At the DFT-LDA level, GaN:Zn,Ge (8.33 and 8.33 cat%, respectively), layered hexagonal structure with the layers fixed flat (stress-free, Ga₄₀Zn₄Ge₄N₄₈ SQS supercell, one configuration) (remark: not checked against measurements) shows an energy relative to the wurtzite phase of 448.1 meV per formula unit.
At the DD-r2SCAN level, titanium substituting for hafnium in tetragonal HfO₄Si (space group I4₁/amd) (net spin moment: 1 μB for charge +1, 0 μB for charge 0) shows a mass-weighted displacement ΔQ between the charge states (+1/0) of 3.40 amu^½ Å and a largest displacement of an atom between the charge states (+1/0) of 0.37 Å.
At the PBEsol + non-self-consistent spin-orbit coupling on rescaled r2SCAN geometries level, a free-standing 0.92 nm diameter [10-10] nanowire of Al3Ir (space group P63/mmc) (32 atoms per repeat, as Al24Ir8, 300 K, current along the wire) (remark: not checked against measurements; partly reconstructed from the ideal cut) shows a ballistic conductance of 3.05 G₀, a ballistic conductance per cross-sectional area of 0.358 ×10¹⁵ S/m², a ratio to the bulk's ballistic conductance per area of 1.37 and a ratio to the bulk's conductivity (at the same constant relaxation time) of 0.632.
According to r2SCAN meta-GGA, Br at a vacancy trap on the Ti sublattice of tetragonal Al₃Ti (space group I4/mmm) (Br coordination: 3 Ti + 9 Al, one Al atom shifted from Al site to Ti site) (remark: not checked against measurements) has a binding energy of interstitial Br to the vacancy (positive if they attract, without zero-point energy) of 3.54 eV and a binding energy of interstitial Br to the vacancy (positive if they attract, with zero-point energy) of 3.54 eV.
At the HSE06 hybrid DFT level, manganese substituting for lanthanum in A-La₂O₃ (charge +1, spin 3/2, about Cs symmetry, nucleus: Mn with 4 O at 1.76 to 1.83 Å, part of the defect and with the most spin) (remark: transition-metal guests' couplings missed their lab check; this charge is never the stable one; the orbital term is left out, and may be large) shows a principal ⁵⁵Mn hyperfine value (smallest in size) of -94.9 MHz, a principal ⁵⁵Mn hyperfine value (middle in size) of -108 MHz, a principal ⁵⁵Mn hyperfine value (largest in size) of -131 MHz and a core-polarization part of the isotropic ⁵⁵Mn hyperfine coupling of -230 MHz.
According to r2SCAN meta-GGA, Al diffusion along the Σ3 (110) twist grain boundary in bcc Mo (remark: this method missed its lab check) has an energy of the substitutional Al above the most stable state of Al there of 0.00 eV and an energy of the pair of substitutional Al and a vacancy on Mo sites above the most stable state of Al there of 2.42 eV.
At the HSE06 hybrid DFT level, O on N's site next to Si on N's site in β-Si3N4 (space group P63/m) (charge -1, spin 1/2, on the N site with 3 Si at a mean 1.74 Å and the N site with 3 Si at a mean 1.74 Å, about C1 symmetry, nucleus: N with 3 Si at 1.65 to 1.75 Å, 1.75 Å from the atom with the most spin) shows an isotropic ¹⁴N hyperfine coupling a of 9.04 MHz, an axial ¹⁴N hyperfine coupling b (A∥ = a + 2b) of 1.89 MHz, a quadrupole coupling eQVzz/h of ¹⁴N of -1.93 MHz, a field-gradient asymmetry η of 0.62, a net spin on the atom (in its Voronoi cell) of 0.039 electrons and a net s spin on the atom (in its PAW sphere) of 0.003 electrons.
According to r2SCAN meta-GGA, a near-interfacial V_Si center in an Al₂O₃-on-Si(001) stack (0.2 Å into the Si from interface 1, the upper (001) face of Si against Al2O3, at a site bonded to 2 O + 2 Si) (remark: one site in one model; one charge is only metastable; includes a wider rearrangement of the stack; the carrier is trapped on other atoms nearby; its rebonding leaves an atom further out short of a bond; the same calculation in HSE06 missed its lab check) has a transition level above valence band of Si (0/-2) of 1.28 eV.
At the r2SCAN meta-GGA level, cubic Al₂Pt (space group Fm-3m) (fluorite structure, [111] tension at a constant hydrostatic pressure of 8 GPa, other stress components relaxed, stress and strain relative to the hydrostatic state) (remark: past the first instability in r2SCAN) shows a distance between the Pt-Al neighbours that the load stretches most (at 37.5% tensile strain) of 3.271 Å.
At the r2SCAN+rVV10 level, an adatom of Ni on free-standing monolayer MoS2 (2H) under 4% biaxial tension shows a most stable charge with Fermi level in mid gap of 0.00 e.
At the optB88-vdW//rev-vdW-DF2 level, CH₃CH₂CH₃ on Al/Cu-terminated θ-CuAl₂(101) (remark: the same calculation in rev-vdW-DF2 missed its lab check) shows an adsorption energy (negative if bound) of -0.34 eV and a formation energy (against CH4(g) and H2(g)) of 0.99 eV.
At the PBEsol ΔSCF on r2SCAN+rVV10 geometries level, an Al atom (bonded to 3 C, and to 3 W of the surface) of intact adsorbed AlEt3 on uncovered (110) face of tungsten (θ = 0.88 nm⁻²) (remark: its lab check passed, but had no case like this; its calibration, in a metal, may not carry over; at best metastable, as a reacted form is lower) shows a core-level Al 2p3/2 binding energy (from the Fermi level, calibrated to one measured line) of 72.36 eV.
At the rev-vdW-DF2 level, the surface reaction CH₂CC_ads → CHCC_ads + H_ads on Ti₅Si₃(0001), Si/Ti termination (remark: this method missed its lab check; the program warned about an electronic state) shows an activation barrier from the adsorbed reactant of 0.92 eV.
At the PBEsol on rescaled r2SCAN geometries level, a free-standing [100] nanowire (d = 0.47 nm) of cubic OsSi (space group Pm-3m) (4 atoms/cell, cell formula Os₂Si₂) (remark: this method missed its lab check on elements' work functions; run without spin, though it may be magnetic) shows a work function of 4.53 eV.
According to r2SCAN+rVV10//rev-vdW-DF2, CH₂C(O)CHCCCH* → CH₂C(O)CHCC* + CH* on Rh(100) (remark: the same calculation in rev-vdW-DF2 missed its lab check) has an activation barrier from the adsorbed reactant of 0.75 eV.
At the RPBE on r2SCAN geometries level, tin substituting for silicon in hexagonal NbSi₂ (space group P6₂22) (rich limits from the elemental reference phases or the onset of spontaneous vacancy formation, neglecting secondary compound phases) (remark: not checked against measurements) shows a solution energy (Nb-rich, Sn from bulk Sn) of 0.75 eV and a solution energy (Si-rich, Sn from bulk Sn) of 1.54 eV.
According to r2SCAN meta-GGA, a Ga vacancy near the interface of pseudomorphic Al0.25Ga0.75N on GaN(0001) (4.2 Å into the GaN from interface 2, the N face, (000-1), of GaN against Al0.25Ga0.75N, at a site bonded to 4 N) (remark: one site in one model; a metastable level in HSE06; a broken-symmetry spin state; the same calculation in HSE06 missed its lab check) has a transition level above valence band of GaN (+1/0) of 0.06 eV.
At the LAK on r2SCAN geometries level, an H atom (of a hydroxyl; nearest O at 0.990 and 1.73 Å; its O has Ga at 1.89 Å (which has 4 O), In at 2.14 Å (4 O)) at an O vacancy holding two H (charge +2; as one H on metal and a hydroxyl; the missing O was bonded to 1 In and 2 Ga; nearest metals Ga at 1.8 Å, In at 2.2 Å, Ga at 2.5 Å, Ga at 3.4 Å and Ga at 3.8 Å) in amorphous phase of In-Ga-Zn-O with 2:3:1 cation stoichiometry (remark: such values missed their lab check, which had only other elements; a learned potential made the glass) shows a quadrupole coupling C_Q of ²H of 0.214 MHz and a field-gradient asymmetry η of 0.08.
According to PBE0-D3(BJ)//ωB97X-D3(BJ), the gas-phase protolysis TaH3Cp2 + CH3C(O)OH → TaH3(CH3C(O)O)Cp + CpH (remark: the same calculation in ωB97M-V missed its lab check on transition metals' reaction enthalpies) has a reaction enthalpy at 298 K of 80.9 kJ/mol.
According to G0W0@ωB97X-D3(BJ)//ωB97X-D3(BJ), gaseous V(OiPr) (name: isopropoxovanadium) (remark: not checked against measurements) has a binding energy of occupied level 13 (counted from the highest, with levels of like energy grouped) of 22.4 eV, a binding energy of occupied level 14 (counted from the highest, with levels of like energy grouped) of 24.1 eV and a binding energy of occupied level 15 (counted from the highest, with levels of like energy grouped) of 29.5 eV.
According to RPBE//PBE0-D3(BJ), the gas-phase reaction CH3CH2NH2 → C2H4 + NH3 has a reaction enthalpy at 298 K of 41.9 kJ/mol.
According to r2SCAN+rVV10, Cu(100)-supported Mg2 cluster (most stable configuration found, no reaction with the surface) (remark: this method missed its lab check) has a binding energy per atom against isolated adatoms (positive if bound) of 0.06 eV, an energy to detach one atom as an isolated adatom of 0.13 eV, an energy per atom relative to the bulk metal of -0.29 eV and a binding energy per atom against free atoms (positive if bound) of 2.11 eV.
According to HSE06 hybrid DFT, O_i near the SiO₂/Si₃N₄ interface (depth of 0.5 Å in amorphous SiO₂ from interface 2, 2 Si neighbor(s) in charge state +2, 2 Si neighbor(s) in charge state -2) (remark: one site in one model; includes a wider rearrangement of the stack; the defect moves or rebonds away from this site; not converged with the cell's size; this method missed its lab check) has an effective correlation energy U (charge +1) of 1.03 eV.
According to LAK on r2SCAN geometries, an O atom (bonded to 1 Ga and 3 Zn; 3.26 Å from the defect) at interstitial H (charge -1; as a hydroxyl; nearest metals Ga at 2.4 Å, Zn at 2.5 Å, Ga at 2.7 Å, Zn at 2.8 Å and Ga at 2.9 Å) in amorphous Ga-Zn oxide (Ga:Zn = 2:1) (remark: such values missed their lab check; a learned potential made the glass; metals trap two of the electrons; includes a lasting rearrangement of the glass; the sign means little, as η is near 1) has a quadrupole coupling C_Q of ¹⁷O of -1.91 MHz.